- OH-terminated amorphous InGaZnO₄ (6.9 OH nm⁻²), Si atom (bonded to H and 3 Cl, and to O of the surface) of intact adsorbed SiHCl3, surface coverage 0.86 nm⁻²: r2SCAN ΔSCF on r2SCAN+rVV10 geometries (remark: its lab check passed, but had no case like this; one small patch, and a learned potential made the glass; the surface is metastable, as it has a lower form; at best metastable, as a reacted form is lower; a bond of the surface opens) silicon 2p3/2 ionisation energy referred to the adsorbate-free surface's vacuum level after calibration against a single measured line 107.28 eV
- amorphous SiO₂ with 4.1 OH per nm², carrying the product of O-H* + MoOF₄ → O-MoOF₃* + HF, reaction MoOF3* + H2 → MoHOF2* + HF, cell footprint 1.45 nm²: HSE06-D3(BJ)//r2SCAN+rVV10 (remark: not checked against measurements; one patch of a glass that a learned potential made; the slab has a lower form) ΔE‡ (from the adsorbed state) 1.79 eV, transition-state energy relative to the separated reactants 1.67 eV, ΔE_r for forming the adsorbed products from the non-interacting reactants 1.07 eV, reaction energy between isolated reactants and isolated products 1.09 eV, energy of desorption of the volatile product 0.02 eV
- amorphous HfO2 with 6.7 OH per nm², H2 adsorbed on a full inhibitor layer of bis(dimethylamino)dimethylsilane (bound by SiMe2(NMe2)2 + H* → SiC4H12N* + C2H7N; 1.7 per nm²), 1.19 nm² cell: r2SCAN+rVV10 (remark: one patch of a glass that a learned potential made) nearest molecule-to-surface H-H distance 2.38 Å, Q_Bader(adsorbate) 0.00 e
- the reaction C2H5* + O* → CH3CH* + OH* on Ru(10-11): rev-vdW-DF2 (remark: this method missed its lab check) ΔE‡ from the separately adsorbed reactants 1.22 eV